Calculated properties

compound & symmetry & theory & remark & energy of mixing from Ga5AlN2As4 and Ga5AlP2As4 in the Cm structure [meV/atom] \\
\hline
Ga5AlPNAs4 & Cm & HSE06 hybrid DFT & doubtful: it includes the strain energy of another functional's geometry & 24.51 \\